{"compound": "monoclinic ZnGeAsP", "space_group": "Cc, No. 9", "method": "HSE06", "V/N [Å³/atom]": 21}
{"compound": "orthorhombic Al2VO4", "space_group": "Imma, No. 74", "method": "r2SCAN+U", "V/N [Å³/atom]": 10}
{"compound": "Sr8Pd23PtO32", "space_group": "I-4m2", "method": "r2SCAN", "magnetization M [Bohr magnetons per atom]": 0.0}
{"compound": "KGdMo2O8", "space_group": "Pbcn", "method": "r2SCAN", "lowest E_f (antisite pair) [eV]": 2.12}
{"compound": "trigonal Hf2ZrC3", "space_group": "P-3m1, No. 164", "method": "r2SCAN", "theoretical density [g/cm³]": 10.57, "decomposition energy ΔEd (compound minus competing phases) [meV per atom]": 2, "E_coh [eV atom⁻¹]": 7.96, "Fermi-level density of states [per eV per atom]": 0.12}
{"compound": "Ho3Rh9Sn3Si2", "space_group": "P-62m", "system": "(21-31) surface", "method": "RPBE", "adsorption energy of atomic hydrogen at the GGA-RPBE level [eV]": -0.64, "RPBE Ead(CO) [eV]": -1.831, "H adsorption energy minus CO adsorption energy (RPBE) [eV]": 1.19}
{"compound": "cubic Mg3Rh4As", "space_group": "Im-3m, No. 229", "method": "r2SCAN", "theoretical density [g/cm³]": 8.20, "decomposition energy ΔEd (compound minus competing phases) [meV per atom]": -3, "E_coh [eV atom⁻¹]": 4.32, "Fermi-level density of states [per eV per atom]": 0.24}
{"compound": "trigonal PrPa2O6", "space_group": "P-3m1, No. 164", "method": "r2SCAN", "theoretical density [g/cm³]": 9.27, "decomposition energy ΔEd (compound minus competing phases) [meV per atom]": 3, "Fermi-level density of states [per eV per atom]": 0.31}